DFT results

Task: estimate the r²SCAN result for eta-Ti4Zn2N.
Answer: plasma frequency ω_p 1.56 eV, Fermi velocity v_F (rms) 1.26 ×10⁵ m/s and ρλ 29.7 ×10⁻¹⁶ Ω m²

Q: What does r²SCAN give for orthorhombic Sm3Tl5 (space group No. 63)?
A: The plasma frequency ω_p is 2.88 eV, the Fermi velocity v_F (rms) is 4.22 ×10⁵ m/s, the ρλ is 26.8 ×10⁻¹⁶ Ω m², the ħω_p,min is 2.65 eV, the Drude plasma energy (maximum over directions) is 2.99 eV and the product of resistivity and electron mean free path along the most favourable axis is 25.3 ×10⁻¹⁶ Ω m².

Task: estimate the r²SCAN result for tetragonal La2Cu4InGe3 (space group No. 115).
Answer: plasma frequency ω_p 4.51 eV, Fermi velocity v_F (rms) 6.40 ×10⁵ m/s, ρλ 16.3 ×10⁻¹⁶ Ω m², ħω_p,min 3.39 eV, Drude plasma energy (maximum over directions) 4.98 eV and product of resistivity and electron mean free path along the most favourable axis 13.6 ×10⁻¹⁶ Ω m²

Q: What does r²SCAN give for Th3Al2C2 (space group I4/mmm)?
A: The plasma frequency ω_p is 2.56 eV, the Fermi velocity v_F (rms) is 4.44 ×10⁵ m/s, the ρλ is 35.1 ×10⁻¹⁶ Ω m², the ħω_p,min is 2.12 eV, the Drude plasma energy (maximum over directions) is 2.75 eV and the product of resistivity and electron mean free path along the most favourable axis is 31.2 ×10⁻¹⁶ Ω m².

Task: estimate the r²SCAN result for orthorhombic Ba2RuRhGa6 (space group No. 71).
Answer: plasma frequency ω_p 1.87 eV, Fermi velocity v_F (rms) 2.62 ×10⁵ m/s, ρλ 42.3 ×10⁻¹⁶ Ω m², ħω_p,min 1.70 eV, Drude plasma energy (maximum over directions) 2.07 eV and product of resistivity and electron mean free path along the most favourable axis 36.7 ×10⁻¹⁶ Ω m²

Q: What does r²SCAN give for monoclinic Ag2Zn2Ga3 (space group No. 12)?
A: The plasma frequency ω_p is 7.34 eV, the Fermi velocity v_F (rms) is 11.5 ×10⁵ m/s, the ρλ is 11.1 ×10⁻¹⁶ Ω m², the ħω_p,min is 5.60 eV, the Drude plasma energy (maximum over directions) is 8.12 eV and the product of resistivity and electron mean free path along the most favourable axis is 9.38 ×10⁻¹⁶ Ω m².

Task: estimate the r²SCAN result for tetragonal NbV2Mo3 (space group No. 123).
Answer: plasma frequency ω_p 7.33 eV, Fermi velocity v_F (rms) 7.15 ×10⁵ m/s, ρλ 6.95 ×10⁻¹⁶ Ω m², ħω_p,min 6.46 eV, Drude plasma energy (maximum over directions) 7.73 eV and product of resistivity and electron mean free path along the most favourable axis 6.29 ×10⁻¹⁶ Ω m²

Task: estimate the r²SCAN result for orthorhombic NdMg5Ni (space group No. 63).
Answer: plasma frequency ω_p 3.43 eV, Fermi velocity v_F (rms) 5.00 ×10⁵ m/s, ρλ 22.7 ×10⁻¹⁶ Ω m², ħω_p,min 2.38 eV, Drude plasma energy (maximum over directions) 4.73 eV and product of resistivity and electron mean free path along the most favourable axis 13.0 ×10⁻¹⁶ Ω m²